* ordered Ge0.5Si0.5O2(010) surface (space group No. 65), 12.4-Å-thick slab: PBE0@PBE E_vac − E_CBM 4.76 eV
* 3C-SiC(110) surface (space group No. 216), slab thickness 9.3 Å, H-passivated: PBE0@PBE E_vac − E_CBM 2.44 eV
* YLuN2 (space group P4/mmm), (110) surface, 9.5 Å film: HSE06 E_vac − E_CBM 2.58 eV
* ZrO2(100) surface (space group No. 137), 9.1-Å-thick slab: revPBE E_vac − E_CBM 2.02 eV [experiment: ZrO2 (phase not stated): electron affinity = 2.07 eV]
* Nb3N5(001) surface (space group No. 63), 5.2-Å-thick slab: PBE E_vac − E_CBM 4.89 eV
* Na2Te(110) surface (space group No. 225), 10.4-Å-thick slab: HSE06@PBE E_vac − E_CBM 2.39 eV
* GaAlO3, sheet: HSE06 (remark: doubtful) E_vac − E_CBM 6.63 eV
* CuGaSeTe (space group Cc), (010) surface, 8.3 Å film: PBE E_vac − E_CBM 3.99 eV